DFT results

TASK predicts that O vacancy with added H near the amorphous HfO2/amorphous In3GaZn2O8 interface (5.1 Å into the amorphous HfO2 from interface 1) (remark: one site in one model; the passivant doesn't stay bonded at the defect; the same calculation in HSE06 missed its lab check) has a +3/+1 trap level above the valence band edge of amorphous In3GaZn2O8 of 1.69 eV.